Formula  Case  Method  Remark  Result
oxidative attack of Br2 on the Al–Sb bond of the AlCl2(H2O)–SbH2 cluster model of AlSb in water  oxidation by a one-step mechanism, 1 mol dm⁻³ etchant, 3 explicit water molecules added  LC-ωPBE-D3(BJ)/SMD//B3LYP-D4  this method missed its lab check; the change with temperature is unreliable; rough, as its top isn't a saddle; the metal has fewer neighbors than in many solids, so may react far more easily than its film; the metal may hold too few waters; ωB97M-V's barriers on metals are below measured ones  base-10 logarithm of the per-bond Eyring rate in s⁻¹ at 80 °C and an etchant concentration of 1 mol L⁻¹ 10.3
HF$_{2}$⁻ + NH$_{4}$⁺ cleavage of Si(OH)$_{3}$-H at its Si-H bond in water  1 M pre-complexed etchant, +3 explicit H2O, associative route  DLPNO-CCSD(T)/CBS//B3LYP-D4 plus ωB97M-V/SMD solvation  this method missed its lab check; the change with temperature is unreliable  log10 of the per-bond transition state theory rate in s⁻¹ at 80 °C with 1 M preformed etchant complex 1.6
the aqueous cleavage of the Si-Si bond of SiH(OSiH3)2-SiH3 (a cluster model of silicon's native oxide) by acid hydrolysis with H3O⁺  3 further explicit waters, etchant at 1 mol/L, direct path with no adduct  ωB97M-V/C-PCM//B3LYP-D4  this method missed its lab check; the change with temperature is unreliable; probably too high, as the hydronium must stay beside the bond  base-10 logarithm of the per-bond Eyring rate in s⁻¹ at 80 °C and an etchant concentration of 1 mol L⁻¹ -13.8; base-10 logarithm of the per-bond Eyring rate in s⁻¹ at 160 °C and an etchant concentration of 1 mol L⁻¹ -10.8
aqueous-phase scission of the hafnium–oxygen bond in Hf(OH)$_{3}$-OHf(OH)$_{3}$ (a molecular model for HfO$_{2}$) by H$_{2}$O$_{2}$ (whose oxygen–oxygen bond stays intact)  plus 3 explicit H2O, etchant conc. 1 M, route beginning with attachment of the incoming group to the metal  ωB97M-V/SMD//B3LYP-D4  this method missed its lab check; the metal has fewer neighbors than in many solids, so may react far more easily than its film; the metal may hold too few waters; ωB97M-V's barriers on metals are below measured ones; forms with a further bridge, which can be much lower, were left out  base-10 logarithm of the per-bond Eyring rate in s⁻¹ at 25 °C and an etchant concentration of 1 mol L⁻¹ 2.4
corner-site SiH-Si bond of a Si10 cluster model of H-terminated Si(111), oxidized in water by ClO⁻  3 additional explicit water molecules, 1 M etchant, stepwise oxidation  r²SCAN-D4/SMD//B3LYP-D4  this method missed its lab check; the change with temperature is unreliable; only the oxidant's O transfer was searched, and its Cl transfer may be much faster  base-10 logarithm of the per-bond Eyring rate in s⁻¹ at 80 °C and an etchant concentration of 1 mol L⁻¹ 4.9
wet-etch cleavage of the Si–As linkage in SiF$_{3}$–AsH$_{2}$ by OH⁻ in aqueous solution, a cluster model for arsenic-doped silicon  associative attack at 1 molar etchant, with 3 more water molecules included explicitly  LC-ωPBE-D3(BJ)/SMD//B3LYP-D4  this method missed its lab check; the change with temperature is unreliable  base-10 logarithm of the per-bond Eyring rate in s⁻¹ at 80 °C and an etchant concentration of 1 mol L⁻¹ 4.8
aqueous cleavage of the Si-As bond of SiF3-AsH2 (a cluster model of arsenic-doped silicon) by water  in neat water with 3 additional explicit waters, associative route  DLPNO-CCSD(T)/CBS//B3LYP-D4 plus ωB97M-V/SMD solvation  this method missed its lab check; the change with temperature is unreliable  decadic logarithm of the Eyring–Polanyi rate per bond in s⁻¹ at 80 °C in neat water 1.4; decadic logarithm of the Eyring–Polanyi rate per bond in s⁻¹ at 160 °C in neat water 2.0
neutral aqueous hydrolysis of Si(OH)F$_{2}$–GeH$_{3}$ (a cluster mimicking SiGe) at the Si–Ge bond  in neat water with 3 additional explicit waters, associative route  r²SCAN-D4/SMD//B3LYP-D4  this method missed its lab check; the change with temperature is unreliable; ωB97M-V's barriers for Ge and SiGe are far above those from measured etch rates  decadic logarithm of the Eyring–Polanyi rate per bond in s⁻¹ at 80 °C in neat water 3.0; decadic logarithm of the Eyring–Polanyi rate per bond in s⁻¹ at 160 °C in neat water 3.3
the aqueous cleavage of the Sc-N bond of Sc(OH)F(H2O)-NHSc(OH)2(H2O) (a cluster model of ScN) by OH⁻  3 further explicit waters, etchant at 1 mol/L, hydrolysis  ωB97M-V/C-PCM//B3LYP-D4  this method missed its lab check; the change with temperature is unreliable; the metal has fewer neighbors than in many solids, so may react far more easily than its film; the metal may hold too few waters; ωB97M-V's barriers on metals are below measured ones; forms with a further bridge, which can be much lower, were left out  base-10 logarithm of the per-bond Eyring rate in s⁻¹ at 80 °C and an etchant concentration of 1 mol L⁻¹ 6.2
H$_{3}$PO$_{4}$-induced Hf–N bond rupture in the oxidized hafnium nitride surface model Hf(OH)$_{3}$-NHHf(OH)$_{3}$ under aqueous conditions  plus 3 explicit H2O, etchant conc. 1 M, route beginning with attachment of the incoming group to the metal  LC-ωPBE-D3(BJ)/SMD//B3LYP-D4  this method missed its lab check; the change with temperature is unreliable; another path, with a much lower barrier, may be taken instead; rough, as its top isn't a saddle; the metal has fewer neighbors than in many solids, so may react far more easily than its film; the metal may hold too few waters; ωB97M-V's barriers on metals are below measured ones; forms with a further bridge, which can be much lower, were left out  base-10 logarithm of the per-bond Eyring rate in s⁻¹ at 80 °C and an etchant concentration of 1 mol L⁻¹ 3.1; base-10 logarithm of the per-bond Eyring rate in s⁻¹ at 160 °C and an etchant concentration of 1 mol L⁻¹ 5.2
HF-facilitated reaction of water with SiH$_{3}$-Br that breaks the Si–Br bond in aqueous solution  associative attack at 1 molar etchant, with 3 more water molecules included explicitly  r²SCAN-D4/SMD//B3LYP-D4  this method missed its lab check; the change with temperature is unreliable; another of the molecules may react from a side branch more easily; another path, with a much lower barrier, may be taken instead; rough, as its top isn't a saddle  base-10 logarithm of the per-bond Eyring rate in s⁻¹ at 80 °C and an etchant concentration of 1 mol L⁻¹ 7.3
In–N bond cleavage in In(OH)F(H$_{2}$O)-NHIn(OH)$_{2}$(H$_{2}$O) (a cluster model of InN) by OH⁻ in aqueous solution  with 3 extra water molecules treated explicitly, 1 mol L⁻¹ etchant, via hydrolysis  PBE0-D3(BJ)/SMD//B3LYP-D4  this method missed its lab check; the change with temperature is unreliable; the metal has fewer neighbors than in many solids, so may react far more easily than its film; the metal may hold too few waters; ωB97M-V's barriers on metals are below measured ones; forms with a further bridge, which can be much lower, were left out  base-10 logarithm of the per-bond Eyring rate in s⁻¹ at 80 °C and an etchant concentration of 1 mol L⁻¹ 4.7